Computed values

compound  space group  theory  result
Y3Ag3ZrTe8  R-3m  DFT-HSE06  calculated least direct gap 1.16 eV; calculated band gap with spin-orbit coupling 0.68 eV; calculated least direct gap with spin-orbit coupling 0.87 eV
monoclinic C₅H₉N₉  #11  DFT-r2SCAN  r2SCAN gap without the coupling 3.42 eV
monoclinic C₇H₇IO₂  #4  r2SCAN+rVV10  calculated band gap 2.38 eV
monoclinic AuTl₂F₈  #12  DFT-r2SCAN  hole mass (at 2° from a) 17 m_e; hole mass (along b) 22 m_e
monoclinic Tl₄ThPo₄  #12  r2SCAN+rVV10  nearest neighbours (Th–Po) 3.18 Å; nearest neighbours (Tl–Po) 3.25 Å
CdZnSe2  I-42d  r2SCAN+rVV10 shifted to the HSE06 gap  calculated onset above band gap 0.04 eV; onset of direct absorption at 10 per μm 3.24 eV; direct absorption at 589 nm 3.0 per μm; efficiency of an ideal solar cell 0.5 μm thick by direct absorption 23.2 %
monoclinic Bi₂Te₂Se  #11  r2SCAN+rVV10  elastic constant (C46) 9.9 GPa
orthorhombic Ba₂CsAt₅  #71  r2SCAN+rVV10  energy above hull 36 meV/atom; density 5.88 g/cm³; formation energy with spin-orbit coupling -1.600 eV/atom